Computed values

Within r2SCAN+rVV10, a Si atom (bonded to 2 N and 2 C) of intact adsorbed SiMe2(NMe2)2 on fluorinated wurtzite ZnO(10-10), with 11.9 F per nm² (coverage 0.75 per nm²) (remark: the surface is metastable, as it has a lower form; a bond of the surface opens) is found to have a minimum Si–N bond length of 1.77 Å, a largest bonded Si–N distance of 1.79 Å, a minimum Si–C bond length of 1.85 Å, a largest bonded Si–C distance of 1.86 Å and a height above the topmost non-hydrogen atom of the adsorbate-free surface of 2.6 Å.
Within PBEsol ΔSCF on HSE06 geometries, an O atom (bonded to 2 Al at 1.74 to 1.82 Å and 1 Ga at 1.83 Å; 4.8 Å from the defect's centre; 0.2 Å into the amorphous Al2O3 from the interface) at an O vacancy (charge 0; 0.2 Å into the amorphous InGa3Zn2O8 from the interface) in a stack of amorphous Al2O3 on amorphous InGa3Zn2O8 (remark: atoms' shifts narrowly missed their lab check; one small model of the interface) is found to have an O 1s core-level shift (CLS) referenced to the same atom in the defect-free cell of 0.25 eV, an O 1s ΔBE, initial-state part (with defect minus without, same atom) of 0.26 eV and a final-state contribution to the O 1s core-level shift relative to the same atom without the defect of -0.01 eV.
A Cr-for-Si substitution (CrSi) in sinoite (disilicon dinitride oxide) (charge 0, spin 1, about C1 symmetry, nucleus: Si with 1 O at 1.62 Å and 3 N at 1.71 to 1.73 Å, 3.14 Å from the atom with the most spin) was studied in r2SCAN on HSE06 geometries (remark: the isotropic part lacks core polarization), where its A_iso(²⁹Si) equals -10.6 MHz and its ²⁹Si dipolar hyperfine coupling T (A∥ = a_iso + 2T) equals -0.96 MHz.
SiH₂Cl₂* → SiH₂Cl* + Cl* on Co/Si-terminated CoSi(100) with 4.3 preadsorbed PF₃ per nm² (slab area 1.17 × 10⁻¹⁴ cm² per cell) was studied in harmonic transition-state theory on RPBE//rev-vdW-DF2 (remark: the barrier may be too low, as DFT didn't follow the whole path; the reactant is unbound in this method, so this means little), where its log10(k_f/s⁻¹) at 200 °C equals 1.9, its log10(k_f/s⁻¹) at 300 °C equals 3.8 and its log10(k_f/s⁻¹) at 400 °C equals 5.1.
Within a mean-field microkinetic model on rev-vdW-DF2 (worse than guessing on published processes), thermal ALD of MoSi2 on Mo/Si-terminated tetragonal MoSi2(110) from Mo(CO)6, then SiH4 (doses: 10 Pa for 2 s then 100 Pa for 10 s, with 5 s purges) (remark: this model missed its lab check; growth from the precursor alone may be false; the model has no sink for the precursor's carbon, so any that stays limits growth; unlimited, CVD-like growth from an endless supply of gas, with solid C favoured; not yet steady) is found to have a net GPC (Mo, 300 °C) of 3.8 atoms/nm² and a net GPC (Si, 300 °C) of 7.5 atoms/nm².
Within r2SCAN+rVV10, the reaction Si-N + H2 → Si-H + H-N of one molecule with one Si-N bond in Si₄O₅N₂ in the amorphous state (product, representative 1.71 Å bond, attacked Si with 1 O + 3 N neighbours, leaving N with 3 Si neighbours at 113° and 119° to the bond) (remark: a learned potential made the glass; the attacked bond doesn't fully break) is found to have a q_Bader(attacked Si) of 3.05 e, a Bader charge on the leaving N atom of -2.04 e, a QTAIM charge of the molecule's attacking H atom of -0.69 e and an atoms-in-molecules (AIM) net charge of the transferred hydrogen of 0.48 e.
Within r2SCAN meta-GGA, a Ga atom (bonded to 4 O; 2.32 Å from the defect) at interstitial H (charge +1; as a hydroxyl; nearest metals Ga at 2.3 Å, Zn at 2.4 Å, Zn at 2.8 Å, Ga at 3.0 Å and Ga at 3.3 Å) in amorphous Ga-Zn mixed oxide with a molar Ga-to-Zn ratio of 5:1 (remark: such values missed their lab check; a learned potential made the glass) is found to have a ⁷¹Ga quadrupolar coupling constant C_Q of 26.5 MHz and a η (EFG) of 0.68.
Within harmonic transition-state theory on RPBE//rev-vdW-DF2, the reaction Ir(EtCp)(chd)* → Ir(EtCp)* + chd* on Ir(111) precovered with 5.0 O per nm² (1.61 nm² cell, chd: 1,3-cyclohexadiene) (remark: an adsorbed state may be short-lived; the path may rise further; only an estimate, as no saddle converged; may be too fast, as any rise to the separated fragments isn't counted; the reactant is unbound in this method, so this means little) is found to have a log10(k_f/s⁻¹) at 200 °C of 7.5, a log10(k_f/s⁻¹) at 300 °C of 8.2 and a log10(k_f/s⁻¹) at 400 °C of 8.7.